Compound & Space group & System & Method & Remark & Result \\
\hline
CoSbS3 & Pnma & - & r²SCAN & - & crystallographic density Dx 4.87 g/cm³; decomposition energy (negative if stable) 36 meV atom⁻¹; E_coh 3.60 eV per atom \\
Li7Ag5Sc4Sn4O20 & C2/m & (15-3) surface & r2SCAN+rVV10 & may be polar & surface energy γ 1.30 J/m^2 \\
Rb2Zr21O6N18 & P-62m & - & r²SCAN & - & crystallographic density Dx 6.58 g/cm³; decomposition energy (negative if stable) 26 meV atom⁻¹; E_coh 6.96 eV per atom; N(EF) 0.14 per eV per atom \\
(10-10)-oriented Pd3Hg surface & P63/mmc & - & RPBE & - & O adsorption energy (RPBE) 1.72 eV; DFT-RPBE OH adsorption energy 1.01 eV; RPBE adsorption energy difference ΔE_O − ΔE_OH 0.71 eV \\
NaAlSi & P4/nmm & - & r2SCAN+rVV10 & - & magnetic moment per atom 0.00 μB per atom \\
Hf4C3O & Pm-3m & - & PBEsol & - & enthalpy of formation -1.42 eV per atom \\
RaHfN2 & P4/nmm & - & HSE06 & - & computed E_gap 1.96 eV \\
TlPa3O8 & P-3m1 & - & r2SCAN+rVV10 & - & atomic volume 14.8 Å^3/atom \\
Ti2ClF7 & C2/c & - & r²SCAN & with most of the surface rearranged & Wulff area fraction of the main facet family 61 %; flatness of the crystal's equilibrium form 1.33; elongation of the equilibrium crystal shape 1.08; ECS sphericity 0.85 \\
Mg3GeN & Pm-3m & - & r²SCAN & - & bulk modulus B 87 GPa \\
RbKF2 & P63/mmc & start: r²SCAN & GW (G0W0 from r2SCAN) & - & computed E_gap 10.12 eV \\
Ba2(BO3)Br & P-3m1 & - & r2SCAN+rVV10 & - & crystallographic density Dx 4.77 g/cm³; decomposition energy (negative if stable) -15 meV atom⁻¹; E_coh 5.97 eV per atom \\
vanadium monoxide (VO) & Cmcm & (1 1 0) slab, on: cation, u: V 3 & r2SCAN+U with 3 eV on V & - & energy change upon CO adsorption on a metal or metalloid ion -1.15 eV \\
CsGaOF2 & Pbcm & - & r²SCAN & - & atomic volume 19.4 Å^3/atom \\
RhPtP & F-43m & (110) surface & r²SCAN & - & surface energy γ 1.13 J/m^2 \\
Hf4Ge3 & I-43d & - & r²SCAN & - & G 71 GPa; E 183 GPa \\